First-principles data

Q: What does r²SCAN give for BeAg2SnS4 [I-42m]?
A: The formation energy is -0.53 eV per atom.

Q: What does MACE-MPA-0 (machine-learned potential) give for InGa₃Al₂P₆ [#156]?
A: The formation energy is -0.44 eV per atom.

Task: estimate the mBEEF result for ordered In₀.₅Ga₀.₅BAs₂ [#38].
Answer: formation energy 0.03 eV per atom

Q: What does MS0 give for Li2RaSiSe4 [I-42m]?
A: The formation energy is -1.30 eV per atom.

Task: estimate the r²SCAN result for ordered Mg₀.₃₇₅Hg₀.₁₂₅Zn₀.₅Se [#156].
Answer: formation energy -0.98 eV per atom

Q: What does WC give for LaPdIn₂Si [#44] (remark: doubtful: it includes the strain energy of another functional's geometry)?
A: The formation energy is -0.56 eV per atom.

Q: What does GGA-PBEsol give for ordered Mg₀.₁₂₅Cd₀.₈₇₅O [#156]?
A: The formation energy is -1.21 eV per atom.

Task: estimate the SCAN result for ordered Sr₁.₅Ca₀.₅HgGe [#115].
Answer: formation energy -0.68 eV per atom

Task: estimate the HSE result for In₅AlN₃P₃ [#156].
Answer: formation energy -0.09 eV per atom

Task: estimate the r²SCAN result for Mg2RhAl2In [C2/m].
Answer: formation energy -0.34 eV per atom

Task: estimate the vdW-DF2 result for ReAg₈ [#139].
Answer: formation energy 0.38 eV per atom

Task: estimate the PET-MAD-S 1.6 (machine-learned potential) result for Cs₂SrF₄ [#139].
Answer: formation energy -3.47 eV per atom

Task: estimate the MACE-MPA-0 (machine-learned potential) result for BeCd₃S₄ [#121].
Answer: formation energy -0.72 eV per atom

Q: What does MS2 give for Sr₄SnP [#123]?
A: The formation energy is -0.74 eV per atom.

Q: What does SevenNet-0 (machine-learned potential) give for ScTa2Al4 [I4/mmm]?
A: The formation energy is -0.34 eV per atom.

Task: estimate the TM result for VHfTaC₃ [#164] (remark: doubtful: it includes the strain energy of another functional's geometry).
Answer: formation energy -0.75 eV per atom